Simulation summary

MoHgNa2F4 (I4/m), element: Mo; r2SCAN+U+V; average Hubbard interaction ⟨U⟩ by the linear-response (LR) method at the r2SCAN level: 3.70 eV; average intersite interaction V with the ligands from r2SCAN linear-response theory: 0.85 eV
BaRaSiS4 (Pnma); r2SCAN+rVV10; V/N: 26.9 A^3/atom
Bi3SeS2I3 (P63cm); r2SCAN+D4; net spin moment: 0.00 Bohr magnetons per atom
nickelic hydroxide (R3), compare: mixture; PBE against the same mixture; formation energy from competing phases (GGA-PBE): -52 meV/atom
TiRa2PoO6 (Imm2); r2SCANh; computed Eg: 3.85 eV
Ir2Na4Cs4O9 (C2/m); r²SCAN; enthalpy of formation: -1.28 eV per atom
calcium carbonate (R32); PBE; density: 2.59 g/cm³; energy relative to the most stable decomposition products: 20 meV/atom; atomization energy per atom: 6.08 eV per atom [experiment: CaCO3 (R-3c): cohesive energy 2850 kJ/mol (standard enthalpy of atomisation); CaCO3 (trigonal (marble), R-3c): density 2.71 g/cm³]
zircon-type lutetium vanadate; r2SCAN+rVV10; density: 6.35 g/cm³; energy relative to the most stable decomposition products: -204 meV/atom; atomization energy per atom: 6.78 eV per atom [experiment: density 6.23 g/cm³ (zircon type)]
BiAuSr (P63/mmc); r²SCAN; enthalpy of formation: -0.85 eV per atom
Hf2GeO6 (I41/a); HSE06; enthalpy of formation: -2.98 eV per atom
NaPt2In (Fm-3m); r²SCAN; net spin moment: 0.00 Bohr magnetons per atom
Cu2YKP2 (P63/mmc); HSE06; enthalpy of formation: -0.85 eV per atom
Ba2ThO4 (Cmce); HSE06; computed min. direct gap: 4.79 eV
CdSrBaP2 (Cmc21); HSEsol; net spin moment: 0.00 Bohr magnetons per atom
UAl2SrO6 (Pmn21); r²SCAN; V/N: 10.6 A^3/atom
FeCaSrF6 (Imm2); PBEsol+U+V; d-orbital contribution to the valence band maximum from PBEsol+U+V: 88 %; mean Hubbard parameter U from linear-response calculations: 6.28 eV; metal–ligand Hubbard ⟨V⟩ (LR): 1.06 eV
germanium-II; HSE06; computed Eg: 0.00 eV
AuLi3O3 (P42/mnm); r²SCAN; net spin moment: 0.00 Bohr magnetons per atom
Ca2NiO2Br2 (I4/mmm); r2SCAN+rVV10; enthalpy of formation: -2.25 eV per atom
ReCrAcO6 (F-43m); r²SCAN; net spin moment: 0.22 Bohr magnetons per atom
VNbC2 (I41/amd), no spin; r²SCAN; density: 6.84 g/cm³; atomization energy per atom: 7.10 eV per atom; total DOS at the Fermi energy: 0.502 per eV per atom
KTlTe (P63/mmc); r²SCAN; V/N: 35.7 A^3/atom
AuCl (Cmcm); rev-vdW-DF2; enthalpy of formation: -0.22 eV per atom [experiment: AuCl (I41/amd): formation enthalpy -34.7 kJ/mol (298.15 K)]
FeOHF (P-3m1); r2SCAN+rVV10; enthalpy of formation: -1.57 eV per atom